Crystal, System, Theory, Remark, Result
cluster of 3 Re atoms on the clean β-Mo₂N(001) surface, "lowest-energy 2D structure, lying flat", PBEsol, -, shortest Re-Re distance within the cluster 2.46 Å; shortest distance to a surface N atom 1.93 Å; net Bader charge on the cluster -0.64 e; net Hirshfeld spin moment on the cluster 0.0 μB; adhesion energy against the free cluster frozen in this shape (positive if bound) 13.57 eV
cluster of 4 Re atoms on bare CoSi₂(111) ending in Si-Co-Si, "lowest-energy 2D structure, lying flat", r²SCAN+rVV10, the program warned about an electronic state; the flat form isn't level, shortest Re-Re distance within the cluster 2.46 Å; shortest distance to a surface Si atom 2.37 Å; net Bader charge on the cluster -1.06 e; net Hirshfeld spin moment on the cluster 1.7 μB; adhesion energy against the free cluster frozen in this shape (positive if bound) 18.39 eV
Re_4/MgO(100) (clean surface), "lowest-energy 2D structure, lying flat", r²SCAN+rVV10, -, shortest Re-Re distance within the cluster 2.29 Å; shortest distance to a surface O atom 2.12 Å; net Bader charge on the cluster -0.52 e; net Hirshfeld spin moment on the cluster 1.4 μB; adhesion energy against the free cluster frozen in this shape (positive if bound) 4.74 eV
Re cluster of 4 atoms on β-Si₃N₄(101̄0) carrying 4.5 NH₂/nm² and 4.5 NH/nm², "lowest-energy 2D structure, lying flat", r²SCAN+rVV10, may include a change of the surface itself, shortest Re-Re distance within the cluster 2.27 Å; shortest distance to a surface N atom 2.18 Å; net Bader charge on the cluster -0.03 e; net Hirshfeld spin moment on the cluster 2.1 μB; adhesion energy against the free cluster frozen in this shape (positive if bound) 4.19 eV
Re ad-cluster of 6 atoms on Co(0001), "lowest-energy 2D structure, lying flat", RPBE, -, shortest Re-Re distance within the cluster 2.36 Å; shortest distance to a surface Co atom 2.40 Å; net Bader charge on the cluster -0.04 e; net Hirshfeld spin moment on the cluster 1.6 μB; adhesion energy against the free cluster frozen in this shape (positive if bound) 14.25 eV